Within DFT-r2SCAN, orthorhombic Ti2 W1 (space group No. 63) is found to have a formation energy of 0.12 eV per atom.
Within SOGGA, Cs2K2ZnAs2 (space group R-3m) (on the lattice of Cs2K2ZnSb2) (remark: without LO-TO splitting) is found to have a highest zone-center phonon of 293 cm⁻¹.